DFT results

According to PBEsol ΔSCF on r2SCAN+rVV10 geometries, a surface Zr atom (bonded to 6 O, and to Cl of the adsorbate; 1.5 Å below the adsorbate-free surface's top heavy atom; one of 2 alike) beside intact adsorbed SiHCl3 on hydroxylated monoclinic ZrO₂(1̄11) surface (4.5 bridging OH/nm²) (at a coverage of 0.75/nm²) (remark: its lab check passed, but had no case like this; at best metastable, as a reacted form is lower; a bond of the surface opens; less sure for a transition metal in a compound) has a Zr 3d5/2 relative binding energy (substrate line set to zero) of 0.16 eV.